Calculated properties

crystal; space group; system; theory; result
(010) Au₂Rb₄O surface; C2/m; 6.5 Å thick film; vdW-DF-cx; electron affinity 1.3 eV
(001) InPd₄Pt₂ surface; C2/m; 12.5 Å thick film; DFT-PBEsol; work function 5.4 eV